First-principles data

Within r2SCAN+rVV10//rev-vdW-DF2, CH3C(CH2)NC(CH3)NC(CH2)CH2 on the (111) surface of copper (remark: the same calculation in rev-vdW-DF2 missed its lab check) is found to have a formation energy (against CH4(g), NH3(g) and H2(g)) of 9.25 eV.